Calculated properties

| compound | space group | case | theory | remark | result |
|---|---|---|---|---|---|
| C | Fd-3m | interstitial C at the 90° Shockley partial, Burgers vector 1/6⟨112⟩, line along ⟨110⟩, glide plane (111), core structure: glide set, with the double-period reconstruction, one defect per 10.1 Å of line | HSE06 on r2SCAN geometries | not checked against measurements | 0/-1 charge-state transition energy in the bulk crystal, away from the dislocation, referenced to the bulk valence band edge 4.22 eV |
| BAs | #216 | Au substituting for B at the B core of a 90° Shockley partial, Burgers vector 1/6⟨112⟩, line along ⟨110⟩, glide plane (111), core structure: glide set, with the double-period reconstruction, one defect per 13.5 Å of line | r2SCAN | not checked against measurements | ε(+1/0) − E_VBM,bulk at the core 0.37 eV; +1/0 charge-state transition energy in the bulk crystal, away from the dislocation, referenced to the bulk valence band edge 0.11 eV; 0/-1 charge-state transition energy in the bulk crystal, away from the dislocation, referenced to the bulk valence band edge 0.53 eV; -1/-2 charge-state transition energy in the bulk crystal, away from the dislocation, referenced to the bulk valence band edge 1.12 eV |
| GaP | #216 | Li interstitial at the P-core 30° Shockley partial dislocation, Burgers vector 1/6⟨112⟩, line along ⟨110⟩, glide plane (111), core structure: glide set, with its core atoms paired along the line, one defect per 15.4 Å of line | r2SCAN | not checked against measurements; includes the potential of a charged line, which depends on the cell | ε(+1/-1) − E_VBM,bulk at the core 0.41 eV |
| SiC | P63mc | C vacancy at the Si core of the basal 90° Shockley partial, 4H polytype, Burgers vector 1/3⟨1-100⟩, line along ⟨11-20⟩, glide plane (0001), core structure: glide set, with the single-period reconstruction, one defect per 12.3 Å of line | r2SCAN | not checked against measurements | ε(+2/+1) − E_VBM,bulk at the core 0.61 eV; ε(+1/0) − E_VBM,bulk at the core 0.85 eV; ε(0/-1) − E_VBM,bulk at the core 1.86 eV; +2/+1 charge-state transition energy in the bulk crystal, away from the dislocation, referenced to the bulk valence band edge 1.23 eV; +1/0 charge-state transition energy in the bulk crystal, away from the dislocation, referenced to the bulk valence band edge 1.44 eV; 0/-1 charge-state transition energy in the bulk crystal, away from the dislocation, referenced to the bulk valence band edge 2.24 eV |